First-principles data

| Compound | System | Method | Remark | Reaction energy (from the free gas and the empty glass, negative if favourable) [eV] |
|---|---|---|---|---|
| amorphous phase of ZnSnO3 | reaction Sn-O + H2 → Sn-H + H-O of one molecule with one Sn-O bond, one reaction site selected for a low transition state, bond length 1.96 Å, 5 O on the attacked Sn, 2 Zn and 1 Sn on the leaving O, angles to that bond at O of 104° and 124° | rev-vdW-DF2 on r2SCAN+rVV10 geometries | the same calculation in r2SCAN+rVV10 missed its lab check on reaction energies; a learned potential made the glass; the search is unsure in glasses with a metal; reducing the cations instead may be far more favourable; the attacked bond doesn't fully break; the energy may include a settling of the glass | 0.37 |